Computed values

Calculations on bis(ethylbenzene)molybdenum adsorbed on a full inhibitor layer of trimethoxy(propyl)silane (bound by Si(nPr)(OMe)3 + H* → SiC5H13O2* + CH4O; 2.8 per nm²), less one molecule per cell, on amorphous SiO2 with 4.1 OH per nm² (1.45 nm² cell) with transition-state theory on rev-vdW-DF2//r²SCAN+rVV10 (remark: not checked against measurements; one patch of a glass that a learned potential made; the slab has a lower form; with estimated vibrations) yield an Arrhenius activation energy Ea,des for desorption of the intact molecule, T = 250 °C of 0.71 eV, a base-10 logarithm of the rate constant for desorption of the intact molecule in s⁻¹ at 150 °C of 10.0, a base-10 logarithm of the rate constant for desorption of the intact molecule in s⁻¹ at 250 °C of 11.6 and a base-10 logarithm of the rate constant for desorption of the intact molecule in s⁻¹ at 350 °C of 12.7.
Calculations on MoO2Cl2 adsorbed on a full inhibitor layer of pivalic acid (bound by tBuCOOH + NH2* → C5H9O2* + NH3; 3.4 per nm²), less one molecule per cell, on a-Si3N4 slab terminated by NH2 (4.3 nm⁻²) and NH (4.3 nm⁻²) (1.16 nm² cell) with transition-state theory on optB88-vdW//r²SCAN+rVV10 (remark: not checked against measurements; one patch of a glass that a learned potential made; the slab has a lower form; with estimated vibrations) yield an Arrhenius activation energy Ea,des for desorption of the intact molecule, T = 400 °C of 1.09 eV, a base-10 logarithm of the rate constant for desorption of the intact molecule in s⁻¹ at 250 °C of 8.4, a base-10 logarithm of the rate constant for desorption of the intact molecule in s⁻¹ at 400 °C of 10.8 and a base-10 logarithm of the rate constant for desorption of the intact molecule in s⁻¹ at 550 °C of 12.3.
Calculations on tetrakis(tert-butoxo)hafnium adsorbed on a full inhibitor layer of aniline (bound by aniline → C6H6N* + ½ H2; 1.9 per nm²) on clean Ru(0001) (1.57 nm² cell) with transition-state theory on rev-vdW-DF2//r²SCAN+rVV10 (remark: not checked against measurements; with estimated vibrations) yield an Arrhenius activation energy Ea,des for desorption of the intact molecule, T = 250 °C of 1.01 eV, a base-10 logarithm of the rate constant for desorption of the intact molecule in s⁻¹ at 150 °C of 10.1 and a base-10 logarithm of the rate constant for desorption of the intact molecule in s⁻¹ at 250 °C of 12.4.